DFT results

Calculations on O on Sb's site in AlSb in F-43m (charge -1, O relaxed off the site) with r2SCAN yield a d(O–Al) for the 2 closest Al neighboring O or its starting site of 1.87 Å, a spring constant for stretching between oxygen and each of the 2 closest aluminum atoms adjacent to it or to its initial position of 6.7 eV/Å², an oxygen–aluminum separation (3rd closest Al atom neighbouring O or its initial position) of 1.95 Å, a stretching constant k(O–Al) for the 3rd nearest Al among atoms neighboring O or its starting site of 3.0 eV/Å², an oxygen–aluminum separation for the 4th closest Al in the combined coordination environment of O and its unrelaxed site of 3.33 Å and an O–Al stretching force constant for the 4th nearest Al among the neighbors of O and of its initial site of 0.4 eV/Å². With HSE06, we obtain for interstitial O in wurtzite AlN in P63mc (charge -2) a 4th to 6th shortest O–Al interatomic distance of 2.46 Å and a radial spring constant between oxygen and the 4th to 6th closest aluminum atoms of -3.1 eV/Å².